CdMn2SnO6 (R3)
functional: B1WC
magnetic moment: 0.80 μB per atom